Simulation summary

With r2SCAN molecular dynamics, we obtain for the recoil ejection of SiF from the surface of Si(111):H (1 H per top Si) after H → F exchange at 0.9 sites/nm² (kick along the outward normal to the group SiF as a whole, which has 3 Si-Si bonds to the surface and whose Si lies 1.63 Å below the highest atom, 1.15 nm² cell at 0 K, one trajectory after a recoil of 8.119 eV) a SiF center-of-mass kinetic energy along the surface normal at 119.8 fs of 0.69 eV.

With ωB97M-V//PBE0-D3(BJ), we obtain for the gas-phase reaction Al(N(CH3)2)2(iPr-amd) → Al(CH3CH(CH3)NC(CH3)NCHCH3)(N(CH3)2)2 + CH3 (iPr-amd: N,N'-diisopropylacetamidinate) (remark: not checked against measurements) a molar reaction enthalpy at 298 K of 325.6 kJ mol⁻¹.

Calculations on atomic H adsorbed on Si-terminated tetragonal MoSi2(112) precovered with 16.9 F per nm² (1.24 nm² cell) with rev-vdW-DF2 (remark: the surface itself rearranges; may include a further rebuilding of the surface) yield a net Bader charge of the adsorbate of -0.41 e, an adsorption-induced work function change of 0.14 eV and a highest adsorbate normal-mode frequency (harmonic approximation) of 1790 cm-1.

Calculations on interstitial H (H(i)) in cubic Sc2O3 with DD-RSH-CAM (remark: a lower state may be missing; the host's gap may be too wide; this method missed its lab check) yield a charge-state transition level (+/-) referenced to the VBM of 4.71 eV and a charge-state transition level (+/-) under the CBM of 2.57 eV.

Calculations on an Ir dopant on a Hf site (Ir(Hf)) in monoclinic HfO2 [P21/c] (net spin 1 μB at charge -4 and 0 μB at charge -5, in a metastable form at charge -4) with HISS (remark: it has rearranged away from the named sites; one charge is never the lowest (negative U); an unsure charge correction; the host also self-traps holes; such values missed their lab check) yield a vertical luminescence energy for valence-band hole capture, initial defect charge -5 of 4.11 eV and a Franck-Condon photoionization energy for hole release from charge -4 of 6.41 eV.

With r2SCAN with HSE06 band edges, we obtain for interstitial Cr (Cr(i)) in diamond (C) (remark: a lower state may be missing) a 0–0 transition energy for hole capture starting from charge state -1 of 3.80 eV, a Franck-Condon shift d_FC for capture of a hole by a center of charge -1 of 0.14 eV, a mean phonon energy ħω for hole capture at q = -1 of 120 meV, a lower-bound Huang-Rhys factor for capture of a hole by the defect with charge -1 of 1.1, a classical NMP hole-capture barrier (initial charge state -1) of 24.51 eV and a PL band width W(300 K) for hole capture by the -1 state of 0.30 eV.

With r2SCAN-D4//ωB97X-D3(BJ), we obtain for the reactant complex of the gas-phase protolysis MoH2Cp2 + HI → MoH2CpI + CpH (singlet) (remark: not checked against measurements) a H − H(separated reactants) at 298 K of -36.3 kJ mol⁻¹.

Calculations on polar orthorhombic (Pca21) HfO2 with Zn on 9.38% of the cation sites and compensating vacancies on 4.69% of the O sites (stress-free, one quasi-random Hf29Zn3O61 cell) with HSE06 on r2SCAN+rVV10 geometries (remark: not checked against measurements) yield a calculated energy gap (counting any defect levels) of 5.04 eV.

With DFT (LDA), we obtain for P42/nmc tetragonal HfO2:(Sc,F), Sc on 12.5% of cation sites, F on 6.25% of anion sites (stress-free, one quasi-random Hf28Sc4O60F4 cell) (remark: not checked against measurements; the tetragonal cell is distorted, and is tetragonal only on average) a calculated energy gap (counting any defect levels) of 4.33 eV.

With transition-state theory on HSE06-D3(BJ)//r2SCAN+rVV10 with a ωB97M-V cluster correction, we obtain for the etch step (*O)3SiF + CF2(g) → (*O)2SiF-CF2-*O (CF2 inserting into the Si-O back bond) on (101) face of low cristobalite (SiO2) bearing 4.9 F atoms per nm² (1.63 nm² cell) (remark: r2SCAN+rVV10 missed its lab check on barriers) a log10 of the reaction rate per free site in s⁻¹ from the gas phase at 1 Torr and 25 °C of -10.5, a log10 of the reaction rate per free site in s⁻¹ from the gas phase at 1 Torr and 250 °C of -5.6, a log10 of the reaction rate per free site in s⁻¹ from the gas phase at 1 Torr and 600 °C of -2.8, a log₁₀[k(25 °C)/s⁻¹] for reaction from the adsorbed complex of -3.2 and a log₁₀[k(250 °C)/s⁻¹] for reaction from the adsorbed complex of 2.6.

With r2SCAN+rVV10//rev-vdW-DF2, we obtain for the reaction AlH3Cl* + MoO2Cl* → MoHO2Cl* + AlH2Cl* on Mo(110) (remark: the same calculation in rev-vdW-DF2 missed its lab check; a bond is so stretched that an adsorbate may be little more than its pieces; the barrier may be far too high, as the path may not begin at the reactant's lowest pose; the path may not begin at the reactant's pose; only an estimate, as no saddle converged) an activation energy relative to the separately adsorbed reactants of 1.15 eV.

Calculations on a 5-layer stack of GaS in AbbA CaaC AbbA CaaC AbbA stacking (sites lettered from the bottom, anions in capitals) with rev-vdW-DF2 with spin-orbit coupling (remark: not checked against measurements) yield a valence band edge vs. the vacuum level above the top surface (at 0.03 of the way along Γ→K) of -5.878 eV, a projected weight of the highest-energy valence band state on layer 1 from the bottom of 9 %, a projected weight of the highest-energy valence band state on layer 2 from the bottom of 25 %, a projected weight of the highest-energy valence band state on layer 3 from the bottom of 33 %, a projected weight of the highest-energy valence band state on layer 4 from the bottom of 25 % and a projected weight of the highest-energy valence band state on layer 5 from the bottom of 9 %.

With transition-state theory on r2SCAN-D4//PBE0-D3(BJ) with Lindemann falloff, we obtain for the gas-phase reaction CH3C(CH2)NC(CH3)NCCH2 → CH3C(CH2)NCCH2 + CH2CNH (remark: the same calculation in ωB97M-V missed its lab check on main-group rates) a log10(k_uni/s⁻¹) at 300 °C, 100 Pa N2 buffer gas of -5.7.

With DFT-r2SCAN, we obtain for an In atom (bonded to 5 O; 2.52 Å from the defect) at interstitial H (charge -1; as a hydroxyl; nearest metals In at 2.4 Å, In at 2.5 Å, In at 2.6 Å, Ga at 2.9 Å and In at 2.9 Å) in a-InGaO (In:Ga = 3:1) (remark: not checked against measurements; a learned potential made the glass; it may ionize in a larger cell; metals trap two of the electrons, and in HSE06 such forms are almost never as stable as charge +1; without the cell's charged background, about 0.2 eV higher per unit of positive charge; with the core hole its sign may differ) an In 1s XPS binding energy shift (initial-state approximation) referenced to the mean of all In sites in the defect-free film of 0.24 eV and an initial-state contribution to the In 1s binding energy shift, referenced to the same atom with no defect present of -0.15 eV.

Calculations on the sublimation 1/2 Ga2(OtBu)2(Me)2Cl2(s) → GaC5ClH12O(g) (molecular crystal, space group P21/c, 2 formula units per primitive cell) with PBE0-D4//rev-vdW-DF2 (remark: the same calculation in rev-vdW-DF2 missed its lab check on differences between like compounds) yield a sublimation energy excluding zero-point and thermal contributions of 161.5 kJ mol⁻¹ and a latent heat of sublimation at 298 K, estimated by subtracting 2RT from the static energy of 156.5 kJ mol⁻¹.

With DFT-r2SCAN, we obtain for sphalerite-type GaN with Ca and Hf occupying 8.33% and 8.33% of the cation sublattice, respectively (stress-free, one quasi-random Ga40Ca4Hf4N48 cell) (remark: not checked against measurements) an a lattice parameter of 4.596 Å.

Calculations on Ge1 Ni1 Ti1 [Pnma] (r2SCAN structure, axes b < a < c) with r2SCAN + SOC yield a ballistic conductance per unit area across the (111) plane of 0.0697 ×10¹⁵ S/m².

With rev-vdW-DF2, we obtain for an ordered monolayer of the amine C10H6F17N (R-NH2 → RNH2*, R = 1H,1H,2H,2H-perfluorodecyl) on Cu(111) (clean surface) (3.64 molecules per nm², 2 per cell) a count of tail torsion angles in the gauche state of 0 per cell, a number of adsorbate–surface bonds averaged over the molecules of 1 per molecule and an average N(molecule)–Cu(surface) bond distance of 2.18 Å.

With r2SCAN+rVV10, we obtain for the PH3 molecule adsorbed on an amorphous Si2N2O surface bearing 1.7 NH2, 3.4 OH and 3.4 NH per square nanometer (coverage 0.85 per nm², intact) (remark: not checked against measurements; one small patch, and a learned potential made the glass; the surface is metastable, as it has a lower form) an adsorption energy, negative when adsorption is favourable of -0.34 eV.

With ωB97M-V//ωB97X-D3(BJ), we obtain for the gas-phase dissociation GeH2MeCl → GeHMeCl + H (remark: not checked against measurements) a dissociation energy at 0 K of 3.49 eV.

With DFT-r2SCAN, we obtain for the Ta vacancy on Si/Ta-terminated CuAl2-type Ta2Si(101) (ideal cut, lowest-energy termination) (remark: this method missed its lab check on pure metals' adatoms; uses lower magnetic states in which it wasn't relaxed; this ideal face wouldn't be stable in equilibrium) a hopping barrier along [-1-11] of 2.59 eV.

With r2SCAN+rVV10, we obtain for MoOCl4/C54-TiSi2(001), clean surface (coverage 0.64 per nm², reacted: split into MoCl2 (on Si and Ti), O (on Si and Ti) and 2 × Cl (on Ti), 1 Mo-O and 2 Mo-Cl bonds opened) (remark: not checked against measurements; the thin slab distorts; the surface is metastable, as it has a lower form; other products may be lower) an E_ads for reactive adsorption from the gas phase (negative if exothermic) of -7.63 eV.

Calculations on an O atom (bonded to 2 In and 2 Zn; to 2 In and 1 Zn without the defect; 3.40 Å from the defect) at interstitial H (charge +1; as a hydroxyl; nearest metals In at 2.8 Å, Zn at 2.9 Å, In at 3.0 Å, Zn at 3.0 Å and In at 3.1 Å) in low-density amorphous structure of InGaZnO4 at 5.24 grams per cubic centimetre with DFT-r2SCAN (remark: not checked against measurements; a learned potential made the glass; includes a lasting rearrangement of the glass; without the cell's charged background, about 0.2 eV higher per unit of positive charge; with the core hole its sign may differ) yield an O 1s XPS binding energy shift (initial-state approximation) referenced to the mean of all O sites in the defect-free film of -0.11 eV and an initial-state contribution to the O 1s binding energy shift, referenced to the same atom with no defect present of 0.33 eV.

With r2SCAN+rVV10, we obtain for a substrate-free Hf0.5Zr0.5O2 film with a thickness of 8 cation layers, cut parallel to the (111) plane of the polar Pca21 crystal (polar axis c, Hf and Zr in alternate planes, with 4 H2O taken up on each face and 1 × (H⁺ taken off on the positive face and H⁺ added on the negative face) per 45 Å² cell) (remark: the same calculation in HSE06 missed its lab check; some molecules are loosely bound and turn easily; sensitive to the arrangement of H; the k-mesh can miss a band edge) an ionisation energy I from bulk E_v at the surface with positive bound charge of 6.37 eV and an ionisation energy from the bulk band edge (polarisation's negative face) of 5.11 eV.

Calculations on F on O's site in hexagonal La2O3 [P-3m1] (charge 0, spin 1/2, on the O site with 6 La at a mean 2.73 Å, about C3v symmetry, nucleus: La with 7 O at 2.33 to 2.75 Å, 3.86 Å from the atom with the most spin, mean of 3 alike) with DFT-HSE06 (remark: hardly checked against measurements for such a metal; this charge is never the stable one; the defect's images may have set the spin's place; the orbital term is left out, and may be large; the isotropic part lacks core polarization) yield an isotropic hyperfine constant a_iso of ¹³⁹La of 15.4 MHz and an anisotropic HF constant b of ¹³⁹La (defined by A∥ = a + 2b) of 0.33 MHz.

Calculations on the reaction ScCl3* → Sc vacancy + ScCl3(g) at a top Sc atom (originally bonded to 6 F) on ScF3(100) surface at a six-coordinate site (1.62 nm² cell) with HSE06-D3(BJ)//r2SCAN+rVV10 (remark: not checked against measurements; a state may be metastable; includes a rearrangement of the surface; the vacancy's form may be peculiar to r2SCAN+rVV10) yield an energy required for desorption of the etch product of 4.67 eV.

With ωB97M-V//ωB97X-D3(BJ), we obtain for the gas-phase dissociation HfCpCl3⁺ → HfCpCl2 + Cl⁺ (remark: not checked against measurements) a dissociation energy at 0 K of 8.72 eV.

With TASK, we obtain for an O vacancy in the near-interface region of amorphous Al2O3 on (001)-oriented bixbyite In2O3 (5.2 Å into the amorphous Al2O3 from interface 1, at a site bonded to 3 Al) (remark: one site in one model; shallow levels aren't counted; the defect moves or rebonds away from this site; a nearby site is lower; a lower state of another sort isn't counted; a lower structure may be missing) a stable defect charge at E_F = 0, with E_F measured from the VBM of bixbyite In2O3 of 2 e and a most stable charge state for E_F at the bixbyite In2O3 CBM of 1 e.

With transition-state theory on rev-vdW-DF2//r2SCAN+rVV10, we obtain for the reaction CoCp(CO)2 → Co(C5H5)(CO)* + CO* (CoCp(CO)2 = dicarbonyl(cyclopentadienyl)cobalt) on bare (110) face of tungsten (1.13 nm² cell, gas at 10 Pa) (remark: this method missed its lab check on sticking probabilities; an upper limit; no saddle was found; the adsorbed molecule has a nearly broken bond) a lg(r_net / s⁻¹) per site, competing pathways excluded, T = 150 °C of 4.3, a lg(r_net / s⁻¹) per site, competing pathways excluded, T = 250 °C of 4.2, a lg(r_net / s⁻¹) per site, competing pathways excluded, T = 350 °C of 4.2 and a lg(r_net / s⁻¹) per site, competing pathways excluded, T = 450 °C of 4.2.

Calculations on the gas-phase abstraction Ta((CH3)3CN)(N(CH3)2)3 + H → Ta((CH3)3CN)(CH3NCH2)(N(CH3)2)2 + H2 with transition-state theory with Eckart tunneling on ωB97M-V//ωB97X-D3(BJ) (remark: not checked against measurements) yield a base-10 logarithm of the high-pressure-limit probability of reaction per collision at 100 °C of -3.8, a base-10 logarithm of the high-pressure-limit probability of reaction per collision at 200 °C of -3.4, a base-10 logarithm of the high-pressure-limit probability of reaction per collision at 300 °C of -3.1 and a base-10 logarithm of the high-pressure-limit probability of reaction per collision at 400 °C of -2.8.

With transition-state theory on rev-vdW-DF2 on r2SCAN+rVV10 geometries, we obtain for one He atom on free-standing graphene with a six-atom hole (one ring) whose 6 rim atoms each carry one H (remark: not checked against measurements; rough, by a factor of ten or more; no tunnelling) a log10 k (through-sheet barrier-crossing rate k in s⁻¹ per opening, from gas at 1 bar, 25 °C) of -1.3 and a log10 k (through-sheet barrier-crossing rate k in s⁻¹ per opening, from gas at 1 bar, 400 °C) of 3.3.

Calculations on an O atom (bonded to 2 In and 2 Zn; 3.69 Å from the defect) at interstitial H (charge -1; as a hydroxyl; nearest metals Zn at 2.2 Å, Zn at 2.3 Å, In at 2.5 Å, Zn at 2.7 Å and Zn at 2.9 Å) in a-InGaZnO (In:Ga:Zn = 1:1:4) with DFT-r2SCAN (remark: such values missed their lab check; a learned potential made the glass; metals trap two of the electrons, and in HSE06 such forms are almost never as stable as charge +1; includes a lasting rearrangement of the glass) yield a ¹⁷O QCC (C_Q) of 3.14 MHz and a quadrupolar asymmetry parameter η_Q of 0.81.